Simulation summary

1. freestanding (110)-oriented Hf₀.₅Zr₀.₅O₂ thin film 8 cation layers thick, cut from the ferroelectric orthorhombic Pca2_1 phase, [001] polar axis, Hf and Zr on alternating atomic planes, H₂O adsorbed on both surfaces at 3 per 37 Å² each: r²SCAN on r²SCAN+rVV10 geometries (remark: the same calculation in r2SCAN+rVV10 missed its lab check) surface energy (mean of both faces, relative to the crystal and free H2O at 0 K) -0.37 J/m2, energy change from the bare film (per H2O taken up, negative if favorable) -1.602 eV
2. free-standing (001) slab of monoclinic (P21/c) ZrO₂ with 6 cation layers, each surface carrying 2 added HCl per 27 Å²: r²SCAN+rVV10 (remark: not checked against measurements) surface energy (mean of both faces, relative to the crystal and free HCl at 0 K) -0.15 J/m2, energy relative to the bulk monoclinic (P21/c) phase and free HCl at 0 K -43.2 meV per cation, energy change from the bare film (per HCl taken up, negative if favorable) -1.659 eV
3. free-standing (111) slab of monoclinic (P21/c) HfO₂ with 5 cation layers, p(1×2) cell, clean slab: PBEsol on r²SCAN+rVV10 geometries (remark: not checked against measurements) surface energy (mean of both faces) 1.40 J/m2, energy relative to the bulk monoclinic (P21/c) phase 424.9 meV per cation, magnitude of the difference between its faces' vacuum levels 0.00 eV